Simulation summary

Within HSE06 on r2SCAN geometries, Ir_i in amorphous Ga2O3 (defect charge +3, EF at mid-gap, mean over cells (lowest-energy site in each)) (remark: not checked against measurements; a learned potential made the glass; the glass settled further in some cells) is found to have a dissolution energy with respect to a free Ir atom of -6.23 eV.
Within rev-vdW-DF2 on r2SCAN+rVV10 geometries, one HF molecule in As2Se3 in non-crystalline form (lowest-energy site in one cell, centered 2.96 Å from the nearest atom of the pristine glass, shortest contact H–Se 2.20 Å) (remark: not checked against measurements; a learned potential made the glass) is found to have a gas insertion energy E_ins (w.r.t. the free gas, negative for binding) of -0.52 eV.
A cadmium atom occupying a nitrogen lattice site (CdN) in Ti2CN (I4_1/amd, #141) (ordered phase of the alloy) was studied in optB86b-vdW on r2SCAN geometries (remark: not checked against measurements), where its solution energy of Cd relative to bulk Cd and N2 equals 8.79 eV.
Within optB86b-vdW on r2SCAN geometries, a rhodium atom occupying a silicon lattice site (RhSi) in TiSi2 (Cmcm, #63) (lowest-energy inequivalent site, rich limits bounded by the elemental phases or spontaneous vacancy formation, competing compounds not considered) (remark: not checked against measurements) is found to have a heat of solution of bulk rhodium at the Ti-rich limit of -1.54 eV and a heat of solution of bulk rhodium at the Si-rich limit of -0.69 eV.
Within RPBE on r2SCAN geometries, Hf on W's site in W2C (P-31m) (rich limits set by the pure elements or spontaneous vacancies, ignoring other compounds) (remark: not checked against measurements) is found to have a heat of solution of bulk hafnium at the W-rich limit of -1.35 eV and a heat of solution of bulk hafnium at the C-rich limit of -1.40 eV.
Within optB86b-vdW on r2SCAN geometries, an osmium atom occupying an aluminum lattice site (OsAl) in AlMo3 (Pm-3n, #223) (element-rich limits at μi = μi(pure element) or where a vacancy formation energy reaches zero, other compounds neglected) (remark: not checked against measurements) is found to have a heat of solution of bulk osmium at the Mo-rich limit of 0.59 eV and a heat of solution of bulk osmium at the Al-rich limit of 1.50 eV.
an extra W atom in amorphous LaAlO3 (charge +1, Fermi level at mid-gap, mean over cells' lowest sites) was studied in HSE06 on r2SCAN geometries (remark: not checked against measurements; a learned potential made the glass), where its dissolution energy with respect to a free W atom equals -3.78 eV.
Within RPBE on r2SCAN geometries, an yttrium atom occupying an aluminum lattice site (YAl) in Al3Ni2 (P-3m1, #164) (lowest-energy inequivalent site, rich limits bounded by the elemental phases or spontaneous vacancy formation, competing compounds not considered) (remark: not checked against measurements) is found to have a heat of solution of bulk yttrium at the Ni-rich limit of 0.59 eV and a heat of solution of bulk yttrium at the Al-rich limit of 1.58 eV.